Simulation summary

## orthorhombic CoNi2 (Cmcm)
phonons alone in PBEsol, with the spins held in order, at 300 K results
phonon-limited mean free path of electrons at 300 K: 62.8 nm
phonon-limited resistivity at 300 K: 2.29 μΩ cm